DFT results

| formula | symmetry | system | theory | remark | surface energy [J/m2] | expt. |
|---|---|---|---|---|---|---|
| Mn8N | Fm-3m | (111) surface, 12.4 Å film | PET-OMat-S (machine-learned potential) | - | 2.59 | - |
| CoNi₂B(110) | Cmcm | 7.8 Å thick film | DFT-PBEsol | - | 2.83 | - |
| Ra₂YMoO₆(110) | Fm3̄m | 11.9 Å thick film | PET-MAD-S 1.6 (machine-learned potential) | - | 1.26 | - |
| NbNi₂(001) | Cmcm | 11.0 Å thick film | DFT-r2SCAN | doubtful: it includes the strain energy of another functional's geometry | 2.09 | - |
| BaPd₂Au(101̄0) | R3̄m | 5.3 Å thick film | DFT-r2SCAN | - | 1.00 | - |
| RhAsTe(100) | Pca2₁ | 9.2 Å thick film | DFT-PBEsol | - | 1.04 | - |
| MgZnTe₂(010) | Pna2₁ | 13.3 Å thick film | OFR2 | doubtful: it includes the strain energy of another functional's geometry | 0.32 | - |
| Ba2SrMg | P4mm | (110) surface, 15.0 Å film | BEEF-vdW | doubtful: it includes the strain energy of another functional's geometry | 0.38 | - |
| K2CaBr4 | C2/m | (100) surface, 18.3 Å film | DFT-r2SCAN | - | 0.17 | - |
| cadmium oxide(111) | Pm3̄n | 7.2 Å thick film | DFT-PBEsol | - | 0.58 | CdO (Fm-3m): mean surface energy 0.5 J/m² (rough surface enthalpy from heat of dissolution of powder, heat of solution calorimetry) |
| Fe₃PdNi₆(001) | P2₁/m | 8.2 Å thick film | EAM (force field) | - | 1.86 | - |
| vacancy-ordered double perovskite rubidium hexachlorozirconate(111) | - | 11.7 Å thick film | DFT-HSE06 | - | 0.05 | - |